Computed values

| formula | symmetry | case | theory | remark | result | measured |
|---|---|---|---|---|---|---|
| Ti16Ru15Sb | Fm-3m | - | r²SCAN | - | E_f -0.76 eV per atom | - |
| SrPtO3 | Pnma | - | HSE06 with spin-orbit coupling | - | minimum direct gap minus fundamental gap from HSE06 with spin-orbit coupling 0.00 eV; decrease in the HSE06 bandgap on including SOC 0.15 eV | - |
| TlIn3O4(OH)4 | P-1 | - | HSE06+D3 | - | cell volume per atom 10.0 A^3/atom | - |
| Ti3NbAl2 | P-3m1 | - | r²SCAN | - | K0 130 GPa | - |
| manganese tungsten nitride Mn3WN4 | Pmn21 | compare: mixture | LDA | - | volume in the local-density approximation 9.36 A^3/atom; E_form calculated within the LDA -0.508 eV per atom; largest atomic magnetic moment in the local density approximation 0.00 μB | - |
| lead zirconium oxide Pb2ZrO6 | P42/mnm | - | r²SCAN | - | cell volume per atom 13.7 A^3/atom | - |
| Sc5Rh2 | C2/c | - | r²SCAN | - | cell volume per atom 21.1 A^3/atom | - |
| lithium cadmium gallium oxide LiCdGaO3 | R-3m | - | r2SCAN+rVV10 | - | net magnetization 0.00 μ_B/atom | - |
| O4SbTa | P-1 | - | r²SCAN | - | K0 82 GPa | - |
| Na5TlO4 | Pbca | - | r²SCAN | - | cell volume per atom 15.4 A^3/atom | - |
| calcium gadolinium oxide CaGd2O3 | I4/mmm | (1 1 2) surface | r²SCAN | - | specific surface energy 1.11 J/m^2 | - |
| alpha-CdSO4 | Pmn21 | - | r2SCAN+rVV10 | - | E_f -1.58 eV per atom | formation enthalpy -935 kJ/mol (298 K) |
| uranium hafnium carbide U3Hf5C8 | C2/m | (0 0 1) surface | RPBE | on (001), next to C, Hf and U | activation barrier Ea for dissociating gaseous N2 on the surface, calculated with the RPBE functional 1.24 eV; ΔE‡(N2* dissociation, RPBE) 1.32 eV; ETS for N2 dissociation in RPBE 1.24 eV; final-state energy EFS for N2 dissociation (adjacent fragments, RPBE) -1.64 eV | - |
| lanthanum manganese silicide LaMnSi | Pnma | - | HSE | the magnetic order is undecided | net magnetization 0.00 μ_B/atom | LaMnSi (PbFCl type, P4/nmm): saturation moment per atom 0.08 μB |
| Ni-Sn compound Ni3Sn | P63/mmc | (0001) surface | RPBE | - | RPBE-calculated carbon adsorption energy ΔE_C* 2.51 eV; RPBE-calculated oxygen adsorption energy ΔE_O* 0.71 eV; carbon adsorption energy minus oxygen adsorption energy calculated with the RPBE functional 1.80 eV | - |
| platinum telluride Pt3Te8 | R-3 | - | r²SCAN | - | shear modulus 33 GPa; Young's modulus 81 GPa | - |